Within transition-state theory on PBE0-D3(BJ) on r²SCAN+rVV10 geometries, one HF molecule in borosilicate glass (BSG) with 4 B atoms per 15 Si atoms (Si$_{30}$B$_8$O$_{72}$ cell) (remark: not checked against measurements; the glass is a bond-switching model; may hold only below about 10^3 Pa; uncertain by an order of magnitude or more; a real film may be far more permeable; in some cells one of the path's saddles is unconfirmed, so the barrier may be too low) is found to have a log10 of the permeability in mol/(m s Pa) (dilute gas, 25 °C, median over 5 cells) of -18.2.
One triplet O2 molecule in SiOₓ glass (x = 1.75, simulated as Si$_{40}$O$_{70}$) (at one cell's bottleneck, in a ring of 7 Si and 7 O atoms, centred 1.9 Å from the nearest atom of the undisturbed glass, closest contact O to O 2.48 Å) was studied in transition-state theory on r²SCAN+rVV10 (remark: not checked against measurements; the glass is a bond-switching model; the search can miss sites where the gas takes an electron or reacts; may hold only below about 10^5 Pa; uncertain by an order of magnitude or more; a real film may be far more permeable), where its log10 of the permeability in mol/(m s Pa) (that cell's, dilute gas, 25 °C) equals -30.4.
One Ne atom in vitreous Zr$_2$Al$_2$O$_7$ (at one cell's bottleneck, in a ring of 2 Al, 3 Zr and 5 O atoms, centred 1.5 Å from the nearest atom of the undisturbed glass, closest contact Ne to O 2.22 Å) was studied in transition-state theory on r²SCAN+rVV10 (remark: not checked against measurements; a learned potential made the glass; bonds of the glass change; uncertain by an order of magnitude or more; a real film may be far more permeable), where its log10 of the permeability in mol/(m s Pa) (that cell's, dilute gas, 25 °C) equals -70.4, its log10 of the permeability in mol/(m s Pa) (that cell's, dilute gas, 200 °C) equals -49.6 and its log10 of the permeability in mol/(m s Pa) (that cell's, dilute gas, 400 °C) equals -39.0.
Within transition-state theory on r²SCAN+rVV10, one NO molecule in vitreous As$_2$Se$_3$ (in the limiting constriction of one cell, whose centre lies 1.96 Å from the nearest atom of the undistorted network, shortest contact 2.66 Å for N···Se) (remark: not checked against measurements; a learned potential made the glass; the search can miss sites where the gas takes an electron or reacts; uncertain by an order of magnitude or more; a real film may be far more permeable) is found to have a log10 of the permeability in mol/(m s Pa) (that cell's, dilute gas, 25 °C) of -22.7, a log10 of the permeability in mol/(m s Pa) (that cell's, dilute gas, 200 °C) of -20.0 and a log10 of the permeability in mol/(m s Pa) (that cell's, dilute gas, 400 °C) of -18.6.
One H2O molecule in vitreous TiSi$_2$O$_6$ was studied in transition-state theory on r²SCAN on r²SCAN+rVV10 geometries (remark: not checked against measurements; a learned potential made the glass; may hold only below about 10^-4 Pa; uncertain by an order of magnitude or more; a real film may be far more permeable; in some cells one of the path's saddles is unconfirmed, so the barrier may be too low, or a lower path may be missing), where its log10 of the permeability in mol/(m s Pa) (dilute gas, 25 °C, median over 5 cells) equals -21.8.
Within transition-state theory on r²SCAN+rVV10, one Ar atom in vitreous CaMgSi$_2$O$_6$ (remark: not checked against measurements; a learned potential made the glass; uncertain by an order of magnitude or more; a real film may be far more permeable; in some cells a lower path may be missing, or the top is approximate, as no saddle converged) is found to have a log10 of the permeability in mol/(m s Pa) (dilute gas, 25 °C, median over 5 cells) of -55.5, a log10 of the permeability in mol/(m s Pa) (dilute gas, 200 °C, median over 5 cells) of -40.3, a log10 of the permeability in mol/(m s Pa) (dilute gas, 400 °C, median over 5 cells) of -32.5 and a log10 of the permeability in mol/(m s Pa) (dilute gas, 900 °C, median over 5 cells) of -24.7.
Within transition-state theory on PBE0-D3(BJ) on r²SCAN+rVV10 geometries, one Ne atom in amorphous MgSiO3 (remark: not checked against measurements; a learned potential made the glass; uncertain by an order of magnitude or more; a real film may be far more permeable; in some cells counted from a lower form of the glass) is found to have a log10 of the permeability in mol/(m s Pa) (dilute gas, 25 °C, median over 5 cells) of -43.2, a log10 of the permeability in mol/(m s Pa) (dilute gas, 200 °C, median over 5 cells) of -32.3, a log10 of the permeability in mol/(m s Pa) (dilute gas, 400 °C, median over 5 cells) of -26.8 and a log10 of the permeability in mol/(m s Pa) (dilute gas, 900 °C, median over 5 cells) of -21.2.
One Ne atom in vitreous GeSe$_2$ was studied in transition-state theory on r²SCAN+rVV10 (remark: not checked against measurements; a learned potential made the glass; uncertain by an order of magnitude or more; a real film may be far more permeable; in some cells the top is approximate, as no saddle converged), where its log10 of the permeability in mol/(m s Pa) (dilute gas, 25 °C, median over 5 cells) equals -19.3, its log10 of the permeability in mol/(m s Pa) (dilute gas, 200 °C, median over 5 cells) equals -17.2 and its log10 of the permeability in mol/(m s Pa) (dilute gas, 400 °C, median over 5 cells) equals -16.1.
One He atom in amorphous Na2Si2O5 was studied in transition-state theory on r²SCAN on r²SCAN+rVV10 geometries (remark: not checked against measurements; a learned potential made the glass; uncertain by an order of magnitude or more; a real film may be far more permeable; in some cells the top is approximate, as no saddle converged), where its log10 of the permeability in mol/(m s Pa) (dilute gas, 25 °C, median over 5 cells) equals -23.8, its log10 of the permeability in mol/(m s Pa) (dilute gas, 200 °C, median over 5 cells) equals -19.7 and its log10 of the permeability in mol/(m s Pa) (dilute gas, 400 °C, median over 5 cells) equals -17.6.
Within transition-state theory on r²SCAN+rVV10, one Kr atom in vitreous GeS$_2$ (in the limiting constriction of one cell, whose centre lies 2.32 Å from the nearest atom of the undistorted network, shortest contact 3.10 Å for Kr···S) (remark: not checked against measurements; a learned potential made the glass; uncertain by an order of magnitude or more; a real film may be far more permeable) is found to have a log10 of the permeability in mol/(m s Pa) (that cell's, dilute gas, 25 °C) of -25.6, a log10 of the permeability in mol/(m s Pa) (that cell's, dilute gas, 200 °C) of -21.4 and a log10 of the permeability in mol/(m s Pa) (that cell's, dilute gas, 400 °C) of -19.2.
Within transition-state theory on r²SCAN+rVV10, one triplet O2 molecule in amorphous ZrSiO4 (at one cell's bottleneck, in a ring of 3 Zr, 2 Si and 5 O atoms, centred 1.95 Å from the nearest atom of the undisturbed glass, closest contact O to O 2.35 Å) (remark: not checked against measurements; a learned potential made the glass; bonds of the glass change; the search can miss sites where the gas takes an electron or reacts; uncertain by an order of magnitude or more; a real film may be far more permeable) is found to have a log10 of the permeability in mol/(m s Pa) (that cell's, dilute gas, 25 °C) of -43.6, a log10 of the permeability in mol/(m s Pa) (that cell's, dilute gas, 200 °C) of -33.3, a log10 of the permeability in mol/(m s Pa) (that cell's, dilute gas, 400 °C) of -28.0 and a log10 of the permeability in mol/(m s Pa) (that cell's, dilute gas, 900 °C) of -22.5.
One triplet O2 molecule in vitreous TiO$_2$ was studied in transition-state theory on r²SCAN+rVV10 (remark: not checked against measurements; a learned potential made the glass; the search can miss sites where the gas takes an electron or reacts; uncertain by an order of magnitude or more; a real film may be far more permeable; in some cells what the saddle joins is unconfirmed, or the gas is partly an ion, which semilocal DFT favours, or some of the gas's spin passes to the glass, or the barrier is only a lower bound for its path, or a lower path may be missing, or the top is approximate, as no saddle converged), where its log10 of the permeability in mol/(m s Pa) (dilute gas, 25 °C, median over 5 cells) equals -69.8, its log10 of the permeability in mol/(m s Pa) (dilute gas, 200 °C, median over 5 cells) equals -49.8 and its log10 of the permeability in mol/(m s Pa) (dilute gas, 400 °C, median over 5 cells) equals -39.6.